HSE06 on r2SCAN geometries run on amorphous InGaZnO4 of low density (5.53 g/cm³), O vacancy (charge +1; the missing O was bonded to 3 In; nearest metals In at 2.1 Å, In at 2.3 Å, In at 2.4 Å, Ga at 3.6 Å and Zn at 3.7 Å) (remark: not checked against measurements; a learned potential made the glass; this form is never the stable one in HSE06) finished: square root of the second central moment of the full EPR spectrum due to In, Ga and H hyperfine interactions = 562.1 mT, overall ESR hyperfine broadening from In, Ga and H nuclei (standard deviation σ, single dominant nucleus excluded) = 28.3 mT, normalized participation ratio of the spin density (~170-atom cell) = 0.032